DFT results

Ru thermal ALD on Ru(10-15) with Ru(acac)3 as precursor, O3 as first co-reactant and H2 as second co-reactant, doses: 10 Pa for 2 s then 100 Pa for 10 s then 100 Pa for 10 s, with 5 s purges, acac: acetylacetonate by a mean-field microkinetic model on RPBE//rev-vdW-DF2 (worse than guessing on published processes) (remark: this model missed its lab check; every site acts as a step edge in the model; the precursor already loosens a ligand as it lands; the model has no sink for the precursor's carbon, so any that stays limits growth; self-limited growth) -> net growth per cycle (GPC) of Ru at 200 °C 0.33 atoms/nm²